With DD-RSH-CAM, we obtain for Sr on Ge's site in Ge4Se3S (P-1) (an ordered alloy, on the 2i site with 1 S + 2 Se neighbours at a mean 2.53 Å) an only stable charge state of 0.00 e.

With r²SCAN+rVV10 with HSE06 band edges, we obtain for In on Bi's site in BiSbTe3 (P2/m) (an ordered alloy) (remark: a further charge may be stable; this method missed its lab check) an only stable charge state of 0.00 e.

Calculations on a Ba substitutional on Pb in rock-salt PbSe with HSE06 (remark: this method missed its lab check) yield an only stable charge state of 0.00 e.

Calculations on an Er substitutional on Al in luzonite AlGa$_3$As$_4$ (chemically ordered alloy) with HSE06 yield an only stable charge state of 0.00 e.

With DD-RSH-CAM, we obtain for a Zn substitutional on Cd in CdTe an only stable charge state of 0.00 e.